{"compound": "CsCl-type rubidium iodide", "system": "(001) biaxial strain, ε = -2%", "method": "RPBE", "E_strained − E_unstrained [meV/atom]": 2.986, "average in-plane stress (tensile positive) [GPa]": -0.486}
{"compound": "CoFeMn2", "space_group": "P4/mmm", "method": "DFT-PBE", "volume per atom [A^3/atom]": 11.4}
{"compound": "Cu2Ga2S3Se", "space_group": "Pc", "method": "DFT-PBEsol", "volume per atom [A^3/atom]": 19.0}
{"compound": "Fe4PtPdNi2", "space_group": "Pmm2", "system": "-1.5% biaxial strain in the (100) plane", "method": "EAM (force field)", "E_strained − E_unstrained [meV/atom]": 2.031, "average in-plane stress (tensile positive) [GPa]": -1.925}
{"compound": "ZnAl2GeN4", "space_group": "Pm", "method": "PET-OMat-S (machine-learned potential)", "volume per atom [A^3/atom]": 11.2}
{"compound": "CaF4Pb", "space_group": "P4/mmm", "method": "DFT-PBE", "remark": "doubtful", "effective mass of electrons [mₑ]": 0.87}
{"compound": "GeSc4Te7", "space_group": "P-3m1", "method": "DFT (LDA)", "effective mass of electrons [mₑ]": 0.64}
{"compound": "C4MoNbZr2", "space_group": "R3m", "method": "PET-OMat-S (machine-learned potential)", "volume per atom [A^3/atom]": 11.9}
{"compound": "fluorite-type PtGa2", "space_group": "Fm-3m", "method": "DFT-PBE", "formation energy per atom [eV atom⁻¹]": -0.53}
{"compound": "Li2TaAsO6", "space_group": "R-3", "system": "on the lattice of Li2TaNbO6", "method": "revTPSS", "effective mass of electrons [mₑ]": 0.57}
{"compound": "MgCdZn2O4", "space_group": "P3m1", "method": "DFT-PBEsol", "calculated electronic band gap [eV]": 0.44}
{"compound": "fluorite cadmium fluoride", "space_group": "Fm-3m", "system": "(111) biaxial strain, ε = +2%", "experimental value": "unstrained CdF2 (CaF2 type, Fm-3m): density = 6.351 g/cm³ (powder, 303 K, X-ray diffraction); unstrained CdF2 (fluorite, Fm-3m): a = 5.4 Å (298 K)", "method": "DFT-PBE", "length of lattice vector a [Å]": 5.518, "density [g/cm3]": 5.954, "avg. NN distance rNN [Å]": 2.329, "minimum first-shell distance around Cd [Å]": 2.329, "longest Cd bond length in the first coordination shell [Å]": 2.409, "ε⊥ (normal to the (111) plane) [%]": -2.595}
{"compound": "W3Mo3Co7", "space_group": "R3m", "system": "on the lattice of Nb3Mo3Co7", "method": "DFT (LDA)", "net magnetic moment μ [μB/atom]": 0.09}
{"compound": "Al6CuIr", "space_group": "P-6m2", "system": "2.5 GPa", "method": "DFT-PBE", "volume per atom [A^3/atom]": 15.3}
{"compound": "BCOs", "space_group": "P-6m2", "method": "DFT-PBE", "density [g/cm3]": 12.58, "avg. NN distance rNN [Å]": 1.945, "length of lattice vector a [Å]": 2.708, "unit cell dimension c [Å]": 4.430, "mean distance d_avg of the 12 nearest atoms from the Os site [Å]": 2.709}
{"compound": "CaHf2O7Sr2", "space_group": "I4mm", "method": "SevenNet-0 (machine-learned potential)", "remark": "without LO-TO splitting", "highest Γ-point phonon frequency [1/cm]": 739}